Calculated properties

H-covered Si(100)-p(2×1) with all dimers doubly occupied (one H per dimer Si), F atom (bonded to Ta; F-Ta 1.87 Å; one of 4 alike) of intact adsorbed TaF5, θ = 0.85 nm⁻² / PBEsol ΔSCF on r2SCAN+rVV10 geometries (remark: not checked against measurements; less sure, as electrons probably drifted into a level that the hole pulls down) / F 1s core-level shift relative to F bonded to Ta in gas-phase TaF₅ (heavy-atom neighbor at 1.88 Å) -2.01 eV